| Compound | Case | Theory | Result |
|---|---|---|---|
| gaseous [MgBr2]2 | name: magnesium dibromide dimer | ωB97M-V//ωB97X-D3(BJ) | Br 4p share of the orbital emptied by vertical ionization 99 %; root-mean-square radius of the orbital emptied by vertical ionization 2.5 Å |
| gaseous CrO2Br2 | name: dibromodioxochromium | ωB97M-V//ωB97X-D3(BJ) | Br 4p share of the orbital emptied by vertical ionization 95 %; O 2p share of the orbital emptied by vertical ionization 4 %; root-mean-square radius of the orbital emptied by vertical ionization 2.2 Å |
| gaseous SnF3Br | name: bromotrifluorotin | ωB97M-V//ωB97X-D3(BJ) | Br 4p share of the orbital emptied by vertical ionization 95 %; root-mean-square radius of the orbital emptied by vertical ionization 1.3 Å |